First-principles data

r2SCAN+rVV10 predicts that tetragonal BaAu2BiSb in P4/nmm, #129 has a ρλ along the worst axis of 53.8 ×10⁻¹⁶ Ω m².
DFT-r2SCAN predicts that CsTcF5 in Pmc21 has a Tc–F nearest-neighbor distance of 1.88 Å and a Cs–F nearest-neighbor distance of 2.99 Å.
DFT-r2SCAN gives Y3IrPd2Sn3 in P-62m a shear modulus of elasticity of 43.7 GPa, a Young's modulus E of 116 GPa, a Poisson coefficient of 0.33, a density of 8.80 g/cc, a bulk modulus of 110 GPa and a universal elastic anisotropy (A_U) of 1.1.
DFT-r2SCAN gives monoclinic Sc4Zr2Sn3N3 in C2/c, #15 a plasma frequency ω_p of 3.84 eV, an rms electron group velocity at E_F of 5.37 ×10⁵ m/s, a figure of merit ρ_0λ of 19.7 ×10⁻¹⁶ Ω m², a lowest plasma frequency ω_p of 2.32 eV, a ħω_p (max) of 4.43 eV and a ρ × λ (best axis) of 15.9 ×10⁻¹⁶ Ω m².
DFT-r2SCAN gives rhombohedral Ca3Al2(SeO3)6 in R-3c, #167 an effective mass of electrons of 1.70 m₀.
r2SCAN shifted to the HSE06 gap predicts that monoclinic Sr2ZnRhO6 in P21/c, #14 has a computed offset of the absorption onset above the band gap of 0.20 eV, a photon energy at which the direct absorption coefficient reaches 10 μm⁻¹ of 1.53 eV, a direct absorption coefficient at 589 nm of 41 per μm and a photovoltaic efficiency limit of a 0.5 μm film from direct optical transitions of 28.6 %.
r2SCAN+rVV10 gives Sr2Sn2Bi in Cmmm a R(450 nm) of 47 %, a R(550 nm) of 50 %, a R(633 nm) of 44 % and a R(650 nm) of 43 %.
DFT-r2SCAN predicts that orthorhombic Mg8RuIr2 in Immm, #71 has a V_zz at the Ru nucleus of -3.72 ×10²¹ V/m², a Ru-site field-gradient asymmetry parameter of 0.92, a modulus of the ruthenium nuclear quadrupole coupling e²Qq/h of 41.3 MHz and a highest zero-field quadrupole resonance frequency of the Ru nuclei of 11.1 MHz.